Within harmonic transition-state theory on r2SCAN+rVV10//rev-vdW-DF2, the reaction HCOO* → HCO* + O* on Mo(111) (remark: the same calculation in rev-vdW-DF2 missed its lab check on barriers) is found to have a log10(k_1/s⁻¹), forward step, T = 200 °C of 4.6, a log10(k_1/s⁻¹), forward step, T = 300 °C of 6.0, a log10(k_1/s⁻¹), forward step, T = 400 °C of 7.0 and a log10(k_rev/s⁻¹) at 300 °C, per site at unit coverages of 2.4.
Within harmonic transition-state theory on rev-vdW-DF2, *CH3C(CH)CHC(CH2)CH3 → *CH3C(CH)CHC(CH)CH3 + *H over Ru(10-15) (remark: this method missed its lab check on barriers) is found to have a log10(k_1/s⁻¹), forward step, T = 200 °C of 9.5, a log10(k_1/s⁻¹), forward step, T = 300 °C of 10.1, a log10(k_1/s⁻¹), forward step, T = 400 °C of 10.5 and a log10(k_rev/s⁻¹) at 300 °C, per site at unit coverages of 6.6.